First-principles data

At the MS2 level, Cd2Al2Te4Se [P-3m1] (remark: doubtful: it includes the strain energy of another functional's geometry) shows a formation energy of -0.41 eV/atom.
At the PBEsol+DMFT level, Li14Mn2O9 (lithium manganese oxide) [P-3, no. 147] (under biaxial strain of +2% in the (0001) plane) shows a largest lasting moment of a d shell in the paramagnet of 4.767 μB and a largest instantaneous moment of a d shell of 4.790 μB.
At the MACE-MPA-0 (machine-learned potential) level, PdPt2Si4 (palladium platinum silicide) [R-3m, no. 166] shows an elastic constant C44 of 48.39 GPa, a Poisson's ratio (Hill average) of 0.387, a longitudinal speed of sound in a polycrystal of 4.727 km/s, a transverse speed of sound in a polycrystal of 2.030 km/s and an elastic Debye temperature of 270.8 K.
At the AM05 level, Sc2Se3 [Immm] (remark: doubtful: it includes the strain energy of another functional's geometry) shows a formation energy of -1.21 eV/atom.